DFT results

At the r2SCAN level, PaUCo2 (P2221) shows a ρ_calc of 15.22 g/cm³, a decomposition energy (negative if stable) of 11 meV/atom, an E_coh of 5.48 eV per atom and a DOS at EF of 1.01 per eV per atom. Measurements on Hg3S2Cl2 (I213) find a density of 6.9 g/cm³ (α (corderoite), body-centred cubic, from X-ray cell). At the r2SCAN+rVV10 level, α-Hg3S2Cl2 shows a ρ_calc of 6.85 g/cm³, a decomposition energy (negative if stable) of -62 meV/atom and an E_coh of 2.13 eV per atom. According to r2SCAN, Y2WRuB4 (P21/m) has a ρ_calc of 8.20 g/cm³, a decomposition energy (negative if stable) of 57 meV/atom, an E_coh of 6.44 eV per atom and a DOS at EF of 0.25 per eV per atom. At the r2SCAN level, SrPb2Bi2 (P-3m1) shows a ρ_calc of 7.94 g/cm³, a decomposition energy (negative if stable) of 22 meV/atom, an E_coh of 2.83 eV per atom and a DOS at EF of 0.02 per eV per atom.